La4RhIn12 (space group Im-3m) by r²SCAN => La 5d orbital occupancy per atom 2.4, mean energy of the filled lanthanum 5d states measured from the Fermi level -2.07 eV, La 4f orbital occupancy per atom 0.1, mean energy of the filled lanthanum 4f states measured from the Fermi level -1.19 eV, Rh 4d orbital occupancy per atom 8.5, mean energy of the filled rhodium 4d states measured from the Fermi level -2.23 eV
Sr3O(CO4) (space group I4/mcm, No. 140) by r²SCAN => C 2p orbital occupancy per atom 1.2, centroid of the occupied C 2p PDOS (E_VBM = 0) -6.14 eV, O 2p orbital occupancy per atom 5.1, centroid of the occupied O 2p PDOS (E_VBM = 0) -2.22 eV